{"formula": "α-cristobalite SiO2(101) with 4.9 single silanols per nm²", "case": "reaction O-Hf(NEtMe)3* + HCOOH → O-Hf(NEtMe)2(O2CH)* + HNEtMe (co-reactant's ligand exchange; following O-H* + Hf(NEtMe)4 → O-Hf(NEtMe)3* + HNEtMe; the grafted Hf is bonded to one O and one OH of the surface), 1.63 nm² cell", "xc": "HSE06-D3(BJ)//r²SCAN+rVV10", "remark": "r2SCAN+rVV10 missed its lab check on barriers; a higher saddle may lie on the way; a lower path may exist; includes a rearrangement after desorption; the saddle may be that of another motion", "overall kinetic barrier for reaction and desorption (largest cumulative climb between any state and a later one) [eV]": 0.54}
{"formula": "Si0.5Ge0.5(100)-(2×1) with one F per dimer atom", "case": "etch step (*Ge)SiF3 + H(g) → *Ge• + SiHF3(g) (H• breaking the last Si-Ge back bond, from the Si side; once the site has reacted with 2 F2), site with one Si atom initially bonded to three F (1.56, 1.59, 1.59 Å) and one Ge (2.36 Å), 1.22 nm² surface cell", "xc": "RPBE//r²SCAN+rVV10", "remark": "r2SCAN+rVV10 missed its lab check on barriers; its electronic state is in doubt; no saddle was found; one random arrangement of the alloy; semilocal DFT tends to lower or remove radicals' barriers; the barrier from the intact adsorbed state is unknown", "overall barrier height with desorption, max(E_j − E_i) for state j after state i [eV]": 0.00}
{"formula": "hydroxylated monoclinic HfO2(001) surface bearing 7.6 bridging OH/nm²", "case": "etch step *Hf + *OH + HF(g) → *Hf-F + H2O(g) (HF turning OH into H2O), in-plane supercell area: 1.06 nm2", "xc": "RPBE//r²SCAN+rVV10", "remark": "not checked against measurements; a better way to the gas may need less; the barrier may be largely the molecule's release from another site", "overall barrier height with desorption, max(E_j − E_i) for state j after state i [eV]": 0.31}
{"formula": "(0001) surface of ruthenium carrying 4.0 F per nm² on the terrace", "case": "etch step *RuOF2 + *F → RuOF3(g) (the Ru is an adatom, and takes F from the terrace), in-plane supercell area: 1.01 nm2", "xc": "RPBE//r²SCAN+rVV10", "remark": "not checked against measurements; other bonds change too; the open-shell product is less sure", "overall barrier height with desorption, max(E_j − E_i) for state j after state i [eV]": 2.92}